Calculated properties

## AlO6Sc3 (R-3)
r2SCAN+rVV10 results
magnetization M: 0.00 μB per atom